First-principles data

Compound & Space group & System & Functional & Result \\
\hline
tetragonal PdCuAsO & P4/nmm & - & PBEsol+DMFT & largest persistent d-electron local moment in the paramagnet 0.389 Bohr magnetons; largest instantaneous d-shell magnetic moment 0.861 Bohr magnetons; ratio of the quasiparticle effective mass to the band mass 1.759 \\
MnPt2Sn4 & R-3m & (10-11) surface, 11.1 Å film & PBEsol+DMFT & largest persistent d-electron local moment in the paramagnet 3.772 Bohr magnetons; largest instantaneous d-shell magnetic moment 3.869 Bohr magnetons \\
beta-TeO$_{3}$ & - & Mn dopant on a Te site (Mn$_{\mathrm{Te}}$), Mn doping level: 25% & PBEsol+DMFT & largest persistent d-electron local moment in the paramagnet 1.091 Bohr magnetons; largest instantaneous d-shell magnetic moment 2.157 Bohr magnetons \\
tetragonal SrRuAgP & P4/nmm & neutral Ru vacancy (V$_{\mathrm{Ru}}$), 32 atoms per supercell & PBEsol+DMFT & largest persistent d-electron local moment in the paramagnet 0.087 Bohr magnetons; largest instantaneous d-shell magnetic moment 1.432 Bohr magnetons \\
CoPt4 & I4/mmm & Fe substituting for Co, 1 in 5 & PBEsol+DMFT & largest persistent d-electron local moment in the paramagnet 2.851 Bohr magnetons; largest instantaneous d-shell magnetic moment 3.021 Bohr magnetons \\
tetragonal Nb$_{4}$N$_{5}$ & I4/m & - & PBEsol+DMFT & largest persistent d-electron local moment in the paramagnet 0.066 Bohr magnetons; largest instantaneous d-shell magnetic moment 1.551 Bohr magnetons \\
CuMn2Se4 & Fd-3m & neutral Mn-on-Cu antisite, 28-atom cell & PBEsol+DMFT & largest persistent d-electron local moment in the paramagnet 4.153 Bohr magnetons; largest instantaneous d-shell magnetic moment 4.239 Bohr magnetons \\
Cu2MnSiS4 & I-42m & neutral Cu-on-Si antisite, 32-atom cell & PBEsol+DMFT & largest persistent d-electron local moment in the paramagnet 4.734 Bohr magnetons; largest instantaneous d-shell magnetic moment 4.764 Bohr magnetons \\